clean Ru(0001) vs. SiOCH modelled as methylated a-SiO₂ with 2.8 Si-CH₃/nm² and 1.4 OH/nm², initial uptake of tricarbonyl(1,3-cyclohexadiene)ruthenium after the inhibitor trimethoxy(propyl)silane (100 Pa; a layer with a one-molecule gap in each cell wherever it stays), under 10 Pa of precursor / transition-state theory on optB88-vdW//r²SCAN+rVV10 (no better than guessing on published processes) (remark: r2SCAN+rVV10 missed its lab check on sticking probabilities; first steps on ideal surfaces, not a film's selectivity; one patch of a glass that a learned potential made; the limits are for a further step that takes 1 s or no time; the slab may have a lower form; this approach missed its lab check on selectivity; uptake on Ru(0001) may be too high) / lower limit of log10 of the uptake rate on Ru(0001) over that on SiOCH (150 °C) 11.7 / lower limit of log10 of the uptake rate on Ru(0001) over that on SiOCH (250 °C) 10.7 / lower limit of log10 of the uptake rate on Ru(0001) over that on SiOCH (350 °C) 10.0 / upper limit of log10 of the uptake rate on Ru(0001) over that on SiOCH (150 °C) 13.3 / upper limit of log10 of the uptake rate on Ru(0001) over that on SiOCH (250 °C) 12.6 / upper limit of log10 of the uptake rate on Ru(0001) over that on SiOCH (350 °C) 11.4